r2SCAN ΔSCF on r2SCAN+rVV10 geometries run on hydroxylated (0001) surface of wurtzite ZnO with 5.6 bridging OH groups per nm², surface O atom (bonded to H and 2 Zn; accepting an H bond from O; 0.2 Å above the adsorbate-free surface's top heavy atom) beside the adsorbed product of the step O-InEt2* + H2O → O-InEt(OH)* + C2H6 (earlier: InEt3 binds at O-H and loses Et as C2H6), areal coverage of 0.92 per square nanometer (remark: its lab check passed, but had no case like this; the slab has an unscreened polarization field; the product may have lower forms) finished: screening component of the substrate-referenced oxygen 1s binding-energy shift = 1.02 eV
PBEsol ΔSCF on HSE06 geometries run on amorphous In3GaZn2O8 with an amorphous HfO2 overlayer, O atom (bonded to 3 Hf at 2.00 to 2.10 Å; 2.3 Å from the defect's centre; 3.2 Å into the amorphous HfO2 from the interface) at an O vacancy (charge +2; 5.5 Å into the amorphous HfO2 from the interface) in a stack (remark: atoms' shifts narrowly missed their lab check; one small model of the interface; includes a wider rearrangement of the stack; atoms move off their sites) finished: final-state term in ΔEB(O 1s), taking the interior mean of the defect-free amorphous HfO2 as zero = 0.09 eV